compound; symmetry; system; functional; result; expt.
tetragonal Li4NdPt2; P42/mnm; -; PBEsol; "density 7.89 g/cm³; states at Fermi level 0.29 per eV per atom"; -
tetragonal NdRu2P2; I4/mmm; -; r2SCAN; "density 8.03 g/cm³; energy above competing phases -51 meV/atom; states at Fermi level 0.38 per eV per atom"; -
rocksalt ScC; Fm-3m; -; r2SCAN; "density 3.69 g/cm³; cohesive energy 6.07 eV/atom; states at Fermi level 0.675 per eV per atom"; density 3.59 g/cm³
rhombohedral CeYS2; R-3m; -; PBE; "density 5.47 g/cm³; energy above competing phases -7 meV/atom; cohesive energy 5.73 eV/atom; states at Fermi level 1.29 per eV per atom"; -
hexagonal Li3Bi; P63/mmc; -; r2SCAN; "density 4.53 g/cm³; energy above competing phases -77 meV/atom; cohesive energy 2.39 eV/atom"; Li3Bi (Fm-3m): density 5.03 g/cm³ (X-ray density)
hexagonal Ti3B4C; P63/mmc; -; r2SCAN; "density 4.62 g/cm³; energy above competing phases 9 meV/atom; cohesive energy 6.88 eV/atom; states at Fermi level 0.12 per eV per atom"; -
orthorhombic AlTa3WTe4; Ima2; spin-paired calculation; r²SCAN+rVV10; "density 8.93 g/cm³; cohesive energy 5.57 eV/atom; states at Fermi level 0.106 per eV per atom"; -
monoclinic LiAs; P21/c; -; r2SCAN; "density 3.76 g/cm³; energy above competing phases -7 meV/atom; cohesive energy 2.80 eV/atom"; density 3.77 g/cm³ (monoclinic, X-ray)